First-principles data

formula	space group	case	functional	largest ratio of power factor to scattering time at 300 K [×10¹⁰ W/(m K² s)]	largest ratio of power factor to scattering time at 600 K [×10¹⁰ W/(m K² s)]	largest ratio of power factor to scattering time at 900 K [×10¹⁰ W/(m K² s)]
SrSe₂	#140	p-type conduction	HSE06 + SOC	4.1	12	23